First-principles data

Task: estimate the r²SCAN result for neutral antisite manganese on the nickel sublattice (site 2 of 5) in MnFeNi14 intermetallic (space group P4/mmm) (32-atom cell).
Answer: N(E) within ~0.4 eV of EF 0.838 states/eV per atom, spin polarization near the Fermi level -63.99 %, total spin moment per cell 35.78 Bohr magnetons and maximum local spin moment 3.597 Bohr magnetons

Task: estimate the PBEsol result for neutral antisite platinum on the niobium sublattice in ordered Ta1.5Nb1.5Pt (space group R32) (32-atom cell).
Answer: N(E) within ~0.4 eV of EF 0.930 states/eV per atom

Task: estimate the HSE06 result for Ni3InSn2 (space group P6/mmm).
Answer: N(E) within ~0.4 eV of EF 0.278 states/eV per atom

Task: estimate the PBEsol result for RuCo2CuAl4 intermetallic (space group I4/mmm).
Answer: N(E) within ~0.2 eV of EF 0.369 states/eV per atom, Hill-averaged shear modulus GH 102.4 GPa, VRH Young's modulus 259.0 GPa, elastic tensor component C11 319.6 GPa, elastic tensor component C12 94.79 GPa and elastic tensor component C13 148.3 GPa

Task: estimate the HSE06 result for a slab cut parallel to the (010) plane of InBi intermetallic (about 8 Å thick (on the ordered crystal's own axes), with Tl for the outermost In) (remark: doubtful).
Answer: N(E) within ~0.2 eV of EF 0.489 states/eV per atom

Task: estimate the r²SCAN result for a (110)-oriented surface of TiTa2NbC4 (titanium tantalum niobium carbide) (space group P4mm) (8.8 Å film).
Answer: surface energy per unit area 1.63 J m⁻²

Q: What does HSE06 give for S substituting for Se (3-fold site) in a sheet of HfSe3 (1 in 48) (remark: doubtful: it includes the strain energy of another functional's geometry)?
A: The substitutional energy is -0.15 eV.

Q: What does PET-OMat-S (machine-learned potential) give for a neutral Fe-on-Ni antisite in Fe9Pt2Ni (space group P4/mmm) (48-atom cell, from the pure elements)?
A: The defect formation enthalpy ΔHf is 0.29 eV.